DFT results

1. HgGe₂S₂ (R-3m, rhombohedral): r2SCAN meta-GGA calculated band gap 0.46 eV
2. CaPtGe (P2₁/c, monoclinic): HISS calculated band gap 0.00 eV
3. Cu₅Si (Cm, monoclinic): DFT (PBEsol) density of states within about 0.4 eV of the Fermi level 0.299 states/eV per atom
4. WTe₂, nanosheet: HISS+SOC calculated widest gap near the Fermi level 1.117 eV, calculated gap between filled and empty levels 1.117 eV
5. BiIn₂SbTe₆, neutral In-on-Te antisite defect (InTe) (site 4 of 6) in a sheet, cell size N_atoms = 20: DFT (PBEsol) (remark: doubtful) work function 4.69 eV
6. YScN₂ (P2/m, monoclinic), neutral Y-on-Sc antisite defect (YSc) (site 2 of 2), 24-atom cell, chemical potentials of the pure elements: r2SCAN meta-GGA formation energy 0.63 eV
7. Mg14CuAl (P-6m2), neutral Al-on-Mg antisite (next to 12 Mg), 48-atom cell: MS0 density of states within about 0.4 eV of the Fermi level 0.323 states/eV per atom
8. Ta₂Mn₇FeCd₂ (Pm, monoclinic): MACE-MPA-0 (machine-learned potential) volume 13.5 Å³/atom
9. KInS(001) surface (Cmcm, orthorhombic), d_slab = 6.0 Å: DFT-LDA electron affinity 2.60 eV
10. MnNi₂Zn(100) surface (I4/mmm, tetragonal), d_slab = 5.6 Å: DFT (PBEsol) surface energy 2.19 J/m2
11. RhPd14Ag (Amm2), neutral Rh-on-Pd antisite (site 3 of 7), 48-atom cell: r2SCAN meta-GGA (remark: doubtful) density of states within about 0.4 eV of the Fermi level 1.240 states/eV per atom, spin polarisation near the Fermi level -36.40 %, net spin moment of the cell 21.55 μB, largest spin moment on one atom 1.439 μB
12. CaMg2La (Fm-3m), neutral Ca vacancy, 32-atom cell, from the pure elements: PET-OMat-S (machine-learned potential) formation energy 1.74 eV